Simulation summary

compound & case & functional & remark & result \\
\hline
Co (0001), bare & reaction CoCp2 → C10H9Co* + H* (by C-H scission; CoCp2 = bis(cyclopentadienyl)cobalt) at a full inhibitor layer of aniline (bound by aniline → C6H6N* + ½ H2; 2.0 per nm²), less one molecule per cell,, 1.47 nm² cell & rev-vdW-DF2//r²SCAN+rVV10 & not checked against measurements; an unconfirmed saddle & apparent barrier (transition state vs. separated reactants) -0.80 eV; ETS − EIS, with the adsorbed state as initial state (IS) 0.23 eV; transition-state energy difference between the inhibited and uninhibited surfaces (inhibited − uninhibited, each at its best site) 0.25 eV \\
Ru (0001), bare & reaction RuCp2 → C10H9Ru* + H* (by C-H scission; RuCp2 = bis(cyclopentadienyl)ruthenium) at a full inhibitor layer of acetylacetone (enol) (bound by Hacac → C5H7O2* + ½ H2; 2.5 per nm²), 1.57 nm² cell & r²SCAN+rVV10 & not checked against measurements; the inhibitors move aside, over an unknown barrier & apparent barrier (transition state vs. separated reactants) 0.65 eV; ETS − EIS, with the adsorbed state as initial state (IS) 1.47 eV; transition-state energy difference between the inhibited and uninhibited surfaces (inhibited − uninhibited, each at its best site) 2.73 eV; energy of the adsorbed products relative to the separated reactants 0.28 eV \\
methylated amorphous SiO2 (a model of SiOCH), with 2.8 Si-CH3 and 1.4 OH per nm² & reaction O-H* + Ru(EtCp)(NC4H4) → O-Ru(EtCp)* + pyrrole (Ru(EtCp)(NC4H4) = (ethylcyclopentadienyl)(pyrrolyl)ruthenium) at a full inhibitor layer of bis(dimethylamino)dimethylsilane (bound by SiMe2(NMe2)2 + H* → SiC4H12N* + C2H7N; 0.7 per nm²), 1.45 nm² cell & rev-vdW-DF2//r²SCAN+rVV10 & not checked against measurements; from a constrained structure, not a true saddle; one patch of a glass that a learned potential made; the slab may have a lower form; the true top may be higher & apparent barrier (transition state vs. separated reactants) 0.59 eV; ETS − EIS, with the adsorbed state as initial state (IS) 1.23 eV; transition-state energy difference between the inhibited and uninhibited surfaces (inhibited − uninhibited, each at its best site) 0.43 eV \\
a-Si3N4 with an areal density of 4.3 per nm² for NH2 and 4.3 per nm² for NH & reaction N-H* + Ru(EtCp)2 → N-Ru(EtCp)* + EtCpH (Ru(EtCp)2 = bis(ethylcyclopentadienyl)ruthenium) at a full inhibitor layer of butylamine (bound by BuNH2 → C4H11N*; 1.7 per nm²), less one molecule per cell,, 1.16 nm² cell & optB88-vdW//r²SCAN+rVV10 & not checked against measurements; an unconfirmed saddle; its edge-sharing tetrahedra may be unusually reactive; one patch of a glass that a learned potential made; the slab has a lower form & apparent barrier (transition state vs. separated reactants) 1.31 eV; ETS − EIS, with the adsorbed state as initial state (IS) 2.62 eV; transition-state energy difference between the inhibited and uninhibited surfaces (inhibited − uninhibited, each at its best site) 0.02 eV \\